DFT results

GeN₃Ti₄ (101̄3) surface in P6₃/mmc, no. 194
functional: r²SCAN
surface energy σ: 1.97 J m-2

F₇PSi (001) surface in P1, no. 1
functional: r2SCAN+rVV10
surface energy σ: 0.12 J m-2

BaCsSb (001) surface in P4/nmm, no. 129
functional: r²SCAN
surface energy σ: 0.17 J m-2

MnO₆Sr₂W (112̄) surface in P2₁/c, no. 14
functional: r²SCAN
surface energy σ: 1.08 J m-2

YMg3As3 in R-3, (11-23) surface
functional: r²SCAN
surface energy σ: 0.62 J m-2

AlNb₆Ta (210) surface in Pmm2, no. 25
functional: r²SCAN
surface energy σ: 2.43 J m-2

Al₅Cu₄Ni (313̄) surface in C2/m, no. 12, nonmagnetic calculation
functional: r²SCAN
surface energy σ: 1.60 J m-2

HgAl2Te4 in I-4, (110) surface
functional: r²SCAN
remark: may be polar
surface energy σ: 0.42 J m-2

AlLiSc₂Zn₄ (001) surface in P4/mmm, no. 123
functional: PBEsol
surface energy σ: 1.46 J m-2

NOsW₂ (202̄1) surface in P6̄m2, no. 187
functional: r²SCAN
surface energy σ: 3.47 J m-2

Cu₃O₁₉Ta₇ (101) surface in P1̄, no. 2
functional: r2SCAN+U
surface energy σ: 1.24 J m-2

BiCs₃Te₃ (110) surface in C2/c, no. 15
functional: r2SCAN+rVV10
surface energy σ: 0.18 J m-2

Sr5P3H in P63/mcm, (0001) surface
functional: r2SCAN+rVV10
remark: may be polar
surface energy σ: 0.91 J m-2

BPd₂ (101) surface in Pnnm, no. 58
functional: r²SCAN
surface energy σ: 1.67 J m-2

WMoO3 in R3c, (11-20) surface
functional: r2SCAN+U
surface energy σ: 1.82 J m-2

Cs5RbIn2Bi2As2 in C2/m, (112) surface
functional: r2SCAN+rVV10
surface energy σ: 0.26 J m-2

Sc2Tc3Ru in P63/mmc, (10-11) surface
functional: r²SCAN
surface energy σ: 2.44 J m-2

Ti₃W (331) surface in Fm3̄m, no. 225
functional: r²SCAN
surface energy σ: 2.19 J m-2

As₄Th₃ (110) surface in P4/nmm, no. 129
functional: r²SCAN
surface energy σ: 0.88 J m-2

Cd₃Ge₃Mo₂O₁₂ (100) surface in Ia3̄d, no. 230
functional: r2SCAN+U
surface energy σ: 1.23 J m-2

C₂SeY₄ (0001) surface in R3̄m, no. 166
functional: r2SCAN+rVV10
surface energy σ: 0.87 J m-2

BeAl2SiAs4 in I-42m, (211) surface
functional: r²SCAN
surface energy σ: 0.96 J m-2

Ag2HgGeTeSe3 in Cm, (001) surface
functional: r2SCAN+rVV10
surface energy σ: 0.35 J m-2

BePdSe₂ (110) surface in P4̄m2, no. 115
functional: r²SCAN
surface energy σ: 0.73 J m-2

ScTc₄Zr (101̄1) surface in P6₃mc, no. 186
functional: r²SCAN
surface energy σ: 2.59 J m-2

B₂Se₄Zn (100) surface in I4̄, no. 82
functional: r2SCAN+rVV10
surface energy σ: 0.69 J m-2

O₆Ru₂Sr (112̄2) surface in P3̄1m, no. 162
functional: r²SCAN
surface energy σ: 0.90 J m-2

B₂Fe₅Si (213) surface in I4/mcm, no. 140
functional: r²SCAN
surface energy σ: 2.39 J m-2

BrO₂SbSr (130) surface in Cmcm, no. 63
functional: r²SCAN
surface energy σ: 0.39 J m-2

AgAuO₈Pd₂Zn₄ (021) surface in Pmmm, no. 47
functional: r²SCAN
surface energy σ: 1.01 J m-2

C₃LiN₁₅Na₈ (112) surface in P4/mmm, no. 123
functional: r²SCAN
surface energy σ: 0.73 J m-2

ReSiTi₂ (131) surface in Ama2, no. 40
functional: PBEsol
surface energy σ: 2.46 J m-2